Relaxed structures from a DFT study of these cases:
- a bilayer of WSSe (S-W-Se from the bottom) on WSSe (Se-W-S from the bottom) in AbA BcB stacking; at -2% biaxial strain, sites lettered from the bottom, anions in capitals
- a bilayer of WSSe (S-W-Se from the bottom) on WSSe (Se-W-S from the bottom) midway between AbA BcB and AbA CaC stacking; at -2% biaxial strain, sites lettered from the bottom, anions in capitals
- a bilayer of WSSe (S-W-Se from the bottom) on WSSe (Se-W-S from the bottom) in AbA AbA stacking; at -2% biaxial strain, sites lettered from the bottom, anions in capitals
- a bilayer of WSSe (S-W-Se from the bottom) on WSSe (Se-W-S from the bottom) sliding from AbA BcB to AbA CaC stacking; at -2% biaxial strain, sites lettered from the bottom, anions in capitals
- a bilayer of WSSe (S-W-Se from the bottom) on WSSe (Se-W-S from the bottom) with its upper layer shifted 1/6 of the cell's long diagonal from AbA AbA stacking; at -2% biaxial strain, sites lettered from the bottom, anions in capitals
- a bilayer of WSSe (S-W-Se from the bottom) on WSSe (Se-W-S from the bottom) with its upper layer shifted 5/12 of the cell's long diagonal from AbA AbA stacking; at -2% biaxial strain, sites lettered from the bottom, anions in capitals

They can include metastable forms, forms that only their symmetry keeps from distorting, and reference structures, such as a clean host or a free molecule. Many lattices were held, and may come from another functional.

A free-standing sheet (2 S, 2 Se and 2 W atoms), relaxed in r2SCAN+rVV10:
6
Lattice="2.747 -1.586 0 2.747 1.586 0 0 0 24" pbc="T T F"
Se 0 0 6.868
W 1.831 0 8.592
S 0 0 10.147
S 0 0 13.853
W 1.831 0 15.408
Se 0 0 17.132

A free-standing sheet (2 S, 2 Se and 2 W atoms), relaxed in r2SCAN+rVV10 with the layers' lateral shift held:
6
Lattice="2.747 -1.586 0 2.747 1.586 0 0 0 24" pbc="T T F"
Se 0.003 0 6.99
W 1.832 0 8.714
S 5.491 0 10.27
S 0.918 0 13.73
W 2.747 0 15.286
Se 0.913 0 17.01

A free-standing sheet (2 S, 2 Se and 2 W atoms), relaxed in r2SCAN+rVV10:
6
Lattice="2.747 -1.586 0 2.747 1.586 0 0 0 24" pbc="T T F"
Se 0 0 7.16
W 1.831 0 8.884
S 0 0 10.439
S 1.831 0 13.561
W 3.663 0 15.115
Se 1.831 0 16.84

A free-standing sheet (2 S, 2 Se and 2 W atoms), relaxed in r2SCAN+rVV10 with the layers' lateral shift held:
6
Lattice="2.747 -1.586 0 2.747 1.586 0 0 0 24" pbc="T T F"
Se 5.492 0 7.131
W 1.831 0 8.855
S 0.001 0 10.411
S 2.288 0 13.59
W 4.121 0 15.144
Se 2.29 0 16.869

A free-standing sheet (2 S, 2 Se and 2 W atoms), relaxed in r2SCAN+rVV10 with the layers' lateral shift held:
6
Lattice="2.747 -1.586 0 2.747 1.586 0 0 0 24" pbc="T T F"
Se 0 0 7.11
W 1.831 0 8.834
S 0 0 10.389
S 2.747 0 13.611
W 4.578 0 15.166
Se 2.747 0 16.89

A free-standing sheet (2 S, 2 Se and 2 W atoms), relaxed in rev-vdW-DF2:
6
Lattice="2.7444 -1.5845 0 2.7444 1.5845 0 0 0 24" pbc="T T F"
Se 0 0 6.871
W 1.83 0 8.616
S 0 0 10.186
S 0 0 13.814
W 1.83 0 15.384
Se 0 0 17.129

A free-standing sheet (2 S, 2 Se and 2 W atoms), relaxed in rev-vdW-DF2 with the layers' lateral shift held:
6
Lattice="2.7444 -1.5845 0 2.7444 1.5845 0 0 0 24" pbc="T T F"
Se 0.003 0 6.989
W 1.83 0 8.734
S 5.486 0 10.304
S 0.918 0 13.696
W 2.744 0 15.266
Se 0.912 0 17.011

A free-standing sheet (2 S, 2 Se and 2 W atoms), relaxed in rev-vdW-DF2:
6
Lattice="2.7444 -1.5845 0 2.7444 1.5845 0 0 0 24" pbc="T T F"
Se 0 0 7.168
W 1.83 0 8.912
S 0 0 10.482
S 1.83 0 13.518
W 3.659 0 15.087
Se 1.83 0 16.832

A free-standing sheet (2 S, 2 Se and 2 W atoms), relaxed in rev-vdW-DF2 with the layers' lateral shift held:
6
Lattice="2.7444 -1.5845 0 2.7444 1.5845 0 0 0 24" pbc="T T F"
Se 5.487 0 7.136
W 1.83 0 8.881
S 0.002 0 10.451
S 2.286 0 13.549
W 4.117 0 15.119
Se 2.288 0 16.864

A free-standing sheet (2 S, 2 Se and 2 W atoms), relaxed in rev-vdW-DF2 with the layers' lateral shift held:
6
Lattice="2.7444 -1.5845 0 2.7444 1.5845 0 0 0 24" pbc="T T F"
Se 0 0 7.111
W 1.83 0 8.856
S 0 0 10.426
S 2.745 0 13.574
W 4.574 0 15.144
Se 2.744 0 16.889

A free-standing sheet (2 S, 2 Se and 2 W atoms), relaxed in optB86b-vdW:
6
Lattice="2.7426 -1.5834 0 2.7426 1.5834 0 0 0 24" pbc="T T F"
Se 0 0 6.867
W 1.828 0 8.612
S 0 0 10.183
S 0 0 13.817
W 1.828 0 15.388
Se 0 0 17.133

A free-standing sheet (2 S, 2 Se and 2 W atoms), relaxed in optB86b-vdW with the layers' lateral shift held:
6
Lattice="2.7426 -1.5834 0 2.7426 1.5834 0 0 0 24" pbc="T T F"
Se 0.003 0 6.98
W 1.829 0 8.726
S 5.482 0 10.296
S 0.917 0 13.704
W 2.742 0 15.274
Se 0.912 0 17.02

A free-standing sheet (2 S, 2 Se and 2 W atoms), relaxed in optB86b-vdW:
6
Lattice="2.7426 -1.5834 0 2.7426 1.5834 0 0 0 24" pbc="T T F"
Se 0 0 7.157
W 1.828 0 8.902
S 0 0 10.473
S 1.828 0 13.527
W 3.657 0 15.098
Se 1.828 0 16.843

A free-standing sheet (2 S, 2 Se and 2 W atoms), relaxed in optB86b-vdW with the layers' lateral shift held:
6
Lattice="2.7426 -1.5834 0 2.7426 1.5834 0 0 0 24" pbc="T T F"
Se 5.484 0 7.125
W 1.828 0 8.87
S 0.002 0 10.441
S 2.284 0 13.559
W 4.114 0 15.13
Se 2.286 0 16.875

A free-standing sheet (2 S, 2 Se and 2 W atoms), relaxed in optB86b-vdW with the layers' lateral shift held:
6
Lattice="2.7426 -1.5834 0 2.7426 1.5834 0 0 0 24" pbc="T T F"
Se 0 0 7.101
W 1.828 0 8.846
S 0 0 10.417
S 2.743 0 13.583
W 4.571 0 15.154
Se 2.742 0 16.899

A free-standing sheet (2 S, 2 Se and 2 W atoms), relaxed in LDA:
6
Lattice="2.7081 -1.5635 0 2.7081 1.5635 0 0 0 24" pbc="T T F"
Se 0 0 6.882
W 1.805 0 8.612
S 0 0 10.168
S 0 0 13.832
W 1.805 0 15.388
Se 0 0 17.118

A free-standing sheet (2 S, 2 Se and 2 W atoms), relaxed in LDA with the layers' lateral shift held:
6
Lattice="2.7081 -1.5635 0 2.7081 1.5635 0 0 0 24" pbc="T T F"
Se 0.002 0 7.025
W 1.806 0 8.755
S 5.414 0 10.312
S 0.905 0 13.688
W 2.708 0 15.245
Se 0.901 0 16.975

A free-standing sheet (2 S, 2 Se and 2 W atoms), relaxed in LDA:
6
Lattice="2.7081 -1.5635 0 2.7081 1.5635 0 0 0 24" pbc="T T F"
Se 0 0 7.253
W 1.805 0 8.983
S 0 0 10.54
S 1.805 0 13.46
W 3.611 0 15.017
Se 1.805 0 16.747

A free-standing sheet (2 S, 2 Se and 2 W atoms), relaxed in LDA with the layers' lateral shift held:
6
Lattice="2.7081 -1.5635 0 2.7081 1.5635 0 0 0 24" pbc="T T F"
Se 5.415 0 7.211
W 1.805 0 8.941
S 0.002 0 10.498
S 2.256 0 13.502
W 4.062 0 15.059
Se 2.258 0 16.789

A free-standing sheet (2 S, 2 Se and 2 W atoms), relaxed in LDA with the layers' lateral shift held:
6
Lattice="2.7081 -1.5635 0 2.7081 1.5635 0 0 0 24" pbc="T T F"
Se 5.416 0 7.181
W 1.805 0 8.911
S 0.001 0 10.468
S 2.709 0 13.532
W 4.514 0 15.089
Se 2.708 0 16.819

A free-standing sheet (2 S, 2 Se and 2 W atoms), relaxed in r2SCAN+rVV10 with the layers' lateral shift held:
6
Lattice="2.747 -1.586 0 2.747 1.586 0 0 0 24" pbc="T T F"
Se 2.747 1.583 7.055
W 1.831 0 8.779
S 2.747 -1.583 10.335
S 2.747 0.393 13.665
W 4.578 0.397 15.221
Se 2.747 0.399 16.945
